First-principles data

transition-state theory on rev-vdW-DF2//r2SCAN+rVV10 run on non-crystalline SiO2 with 4.1 surface OH groups per square nanometer, butanal adsorbed, 1.45 nm² supercell (remark: not checked against measurements; one patch of a glass that a learned potential made; the slab has a lower form) finished: Arrhenius activation energy for molecular desorption (250 °C) = 1.03 eV, log10 of the rate coefficient for molecular desorption in s⁻¹ at 150 °C = 5.7, log10 of the rate coefficient for molecular desorption in s⁻¹ at 250 °C = 8.1, log10 of the rate coefficient for molecular desorption in s⁻¹ at 350 °C = 9.6, log10 of the rate coefficient for molecular desorption in s⁻¹ at 450 °C = 10.8
transition-state theory on r2SCAN+rVV10 run on bare Mo(110) surface, bis(ethylbenzene)molybdenum adsorbed on a full inhibitor layer of acetylacetone (enol) (bound by Hacac → C5H7O2* + ½ H2; 3.3 per nm²), less one molecule per cell,, 1.54 nm² supercell (remark: not checked against measurements; with estimated vibrations) finished: Arrhenius activation energy for molecular desorption (250 °C) = 0.82 eV, log10 of the prefactor of molecular desorption in s⁻¹ at 250 °C = 18.4, log10 of the rate coefficient for molecular desorption in s⁻¹ at 150 °C = 8.6, log10 of the rate coefficient for molecular desorption in s⁻¹ at 250 °C = 10.5, log10 of the rate coefficient for molecular desorption in s⁻¹ at 350 °C = 11.8
transition-state theory on r2SCAN+rVV10 run on amorphous Si3N4 film surface with NH2 and NH site densities of 4.3 and 4.3 nm⁻², respectively, tricarbonyl(2,3-dimethylbutadiene)ruthenium adsorbed on a full inhibitor layer of butanal (bound by butanal → C4H8O*; 0.9 per nm²), 1.16 nm² supercell (remark: not checked against measurements; one patch of a glass that a learned potential made; the slab has a lower form; with estimated vibrations) finished: Arrhenius activation energy for molecular desorption (250 °C) = 0.67 eV, log10 of the prefactor of molecular desorption in s⁻¹ at 250 °C = 18.4, log10 of the rate coefficient for molecular desorption in s⁻¹ at 150 °C = 10.4, log10 of the rate coefficient for molecular desorption in s⁻¹ at 250 °C = 11.9, log10 of the rate coefficient for molecular desorption in s⁻¹ at 350 °C = 13.0
transition-state theory on rev-vdW-DF2//r2SCAN+rVV10 run on non-crystalline Al2O3 with 7.2 surface OH groups per square nanometer, H2 adsorbed on a full inhibitor layer of trichloro(propyl)silane (bound by Si(nPr)Cl3 + H* → SiC3H7Cl2* + HCl; 2.7 per nm²), 1.11 nm² supercell (remark: r2SCAN+rVV10 missed its lab check on layers' densities and losses; one patch of a glass that a learned potential made; the slab has a lower form) finished: Arrhenius activation energy for molecular desorption (250 °C) = 0.03 eV, log10 of the rate coefficient for molecular desorption in s⁻¹ at 150 °C = 12.3, log10 of the rate coefficient for molecular desorption in s⁻¹ at 250 °C = 12.4, log10 of the rate coefficient for molecular desorption in s⁻¹ at 350 °C = 12.4, log10 of the rate coefficient for molecular desorption in s⁻¹ at 450 °C = 12.4
transition-state theory on r2SCAN+rVV10 run on bare W(110) surface, HfCl4 adsorbed on a full inhibitor layer of trimethoxy(propyl)silane (bound by Si(nPr)(OMe)3 → SiC5H13O2* + CH2O* + ½ H2; 2.0 per nm²), less one molecule per cell,, 1.48 nm² supercell (remark: not checked against measurements; the reference layer relaxed to a lower form; with estimated vibrations) finished: Arrhenius activation energy for molecular desorption (250 °C) = 2.63 eV, log10 of the prefactor of molecular desorption in s⁻¹ at 250 °C = 18.3, log10 of the rate coefficient for molecular desorption in s⁻¹ at 150 °C = -13.0, log10 of the rate coefficient for molecular desorption in s⁻¹ at 250 °C = -7.0, log10 of the rate coefficient for molecular desorption in s⁻¹ at 350 °C = -3.0
transition-state theory on optB88-vdW//r2SCAN+rVV10 run on bare Ru(0001) surface, MoO2Cl2 adsorbed on a full inhibitor layer of aniline (bound by aniline → C6H6N* + ½ H2; 1.9 per nm²), 1.57 nm² supercell (remark: not checked against measurements; with estimated vibrations) finished: Arrhenius activation energy for molecular desorption (400 °C) = 2.62 eV, log10 of the rate coefficient for molecular desorption in s⁻¹ at 250 °C = -7.9, log10 of the rate coefficient for molecular desorption in s⁻¹ at 400 °C = -2.2, log10 of the rate coefficient for molecular desorption in s⁻¹ at 550 °C = 1.3
transition-state theory on r2SCAN+rVV10 run on bare Cu(111) surface, bis(cyclopentadienyl)ruthenium adsorbed on a full inhibitor layer of 3-hexyne (bound by hexyne → C6H9* + ½ H2; 2.7 per nm²), less one molecule per cell,, 1.48 nm² supercell (remark: not checked against measurements; with estimated vibrations) finished: Arrhenius activation energy for molecular desorption (250 °C) = 0.78 eV, log10 of the prefactor of molecular desorption in s⁻¹ at 250 °C = 16.3, log10 of the rate coefficient for molecular desorption in s⁻¹ at 150 °C = 6.9, log10 of the rate coefficient for molecular desorption in s⁻¹ at 250 °C = 8.8, log10 of the rate coefficient for molecular desorption in s⁻¹ at 350 °C = 9.9
transition-state theory on optB88-vdW//r2SCAN+rVV10 run on amorphous MoO3 with an OH density of 4.1 nm⁻², as a model of native Mo oxide, tris(acetylacetonato)ruthenium adsorbed, 1.46 nm² supercell (remark: not checked against measurements; an electron probably moves on adsorption; one patch of a glass that a learned potential made; the adsorbed molecule is an ion) finished: Arrhenius activation energy for molecular desorption (250 °C) = 1.89 eV, log10 of the rate coefficient for molecular desorption in s⁻¹ at 150 °C = -2.8, log10 of the rate coefficient for molecular desorption in s⁻¹ at 250 °C = 1.6, log10 of the rate coefficient for molecular desorption in s⁻¹ at 350 °C = 4.5, log10 of the rate coefficient for molecular desorption in s⁻¹ at 450 °C = 6.6